{"compound": "TbOCl", "space_group": "R-3m", "method": "r²SCAN+rVV10", "remark": "4f moments left out", "net moment of a free layer [μB per nm²]": 0}